First-principles data

YBr4 in C2/m by r²SCAN+rVV10 shifted to the HSE06 gap -> refractive index at 36° from [001] at a wavelength of 589 nm 1.73, refractive index nb at 589 nm 1.74, 589 nm refractive index along an indicatrix axis inclined at 27° to a 1.90
C30H22N8O2 in P-1, #2 by r²SCAN+rVV10 shifted to the HSE06 gap -> index of refraction at 58° to the b-axis for a wavelength of 589 nm 1.65, 589 nm refractive index along an indicatrix axis inclined at 31° to a 2.04, refractive index at 35° from [001] at a wavelength of 589 nm 2.80